Simulation summary

| formula | symmetry | system | method | remark | highest phonon wavenumber at q = 0 (without LO–TO splitting) [cm⁻¹] |
|---|---|---|---|---|---|
| BaCa$_3$Ge$_8$ | R32 | ε = -4.5% along [0001], all other strain components zero | PET-MAD-S 1.6 (machine-learned potential) | without LO-TO splitting | 256 |
| Al$_4$AsSb$_3$ | Amm2 | - | PET-MAD-S 1.6 (machine-learned potential) | without LO-TO splitting | 345 |
| Ti$_2$CuGe | P4/mmm | +0.5% biaxial strain parallel to (001) | PET-OMat-S (machine-learned potential) | without LO-TO splitting | 310 |
| In2Al2As3P | Pmm2 | - | r2SCAN meta-GGA | without LO-TO splitting | 396 |
| Na$_2$AcLuSe$_4$ | P2/m | - | DFT (PBEsol) | without LO-TO splitting | 178 |
| SrAg2Se2 | P-3m1 | - | DFT (PBEsol) | without LO-TO splitting | 167 |
| Hf$_2$PdSi$_2$ | Immm | under an applied pressure of 1.5 GPa | HSEsol | without LO-TO splitting | 475 |
| InGa$_5$P$_5$Sb | P3m1 | - | DFT (PBEsol) | without LO-TO splitting | 369 |
| MoPt2-type VPt$_2$ | Immm | -1.5% biaxial strain parallel to (010) | r2SCAN meta-GGA | without LO-TO splitting | 233 |
| Zn$_3$STe$_2$ | C222 | - | DFT (PBEsol) | without LO-TO splitting | 258 |
| BaPtCd$_3$ | I4mm | fixed BaPtIn$_3$ cell | DFT (PBEsol) | without LO-TO splitting | 151 |
| Au$_3$BiS$_4$ | I$\bar{4}$2m | - | HSE06 hybrid DFT | without LO-TO splitting | 261 |
| InAl$_2$P$_2$As | I$\bar{4}$m2 | - | DFT (PBEsol) | without LO-TO splitting | 419 |
| Al$_3$TaO$_7$ | C222$_1$ | - | MACE-MPA-0 (machine-learned potential) | without LO-TO splitting | 972 |
| In$_4$GaPSb$_4$ | R3m | - | r2SCAN meta-GGA | without LO-TO splitting | 301 |
| BaLa3Zn2 | P4mm | - | DFT (PBEsol) | without LO-TO splitting | 129 |
| Ni3Si | Pm-3m | - | r2SCAN meta-GGA | without LO-TO splitting | 338 |
| In$_3$GaAs$_3$Sb | Pm | - | PET-MAD-S 1.6 (machine-learned potential) | without LO-TO splitting | 222 |
| kotulskite (palladium monotelluride) | - | [1$\bar{1}$00] axis strained uniaxially by -1.2% | DFT (PBEsol) | without LO-TO splitting | 184 |
| MgAl2Se4 | I-42m | +3% biaxial strain in the (001) plane | DFT (PBEsol) | without LO-TO splitting | 390 |
| Ni$_2$Ge (dinickel germanide) | P6$_3$/mmc | +2% biaxial strain parallel to (0001) | PET-OMat-S (machine-learned potential) | without LO-TO splitting | 261 |
| Zr2Ru | P-3m1 | - | r2SCAN meta-GGA | without LO-TO splitting | 212 |
| K$_2$GaYO$_4$ | P2/m | - | r2SCAN meta-GGA | without LO-TO splitting | 554 |
| MgMn$_2$Se$_2$Te | Imm2 | - | HSE06 hybrid DFT | not the ground state; without LO-TO splitting | 270 |